Calculated properties

formula	symmetry	system	method	remark	relative energy taking the P-3m1 atomic ordering with 33% unlike-species pairs as zero [meV atom⁻¹]
Mg1 Sr2 Te3	P-3m1, trigonal	P3m1 ordering, 33% unlike pairs	DFT-r2SCAN	-	-0.001
Pb3S2Te	P-3m1	P3m1 order with 17% unlike pairs	DFT (LDA)	doubtful: it includes the strain energy of another functional's geometry	1.233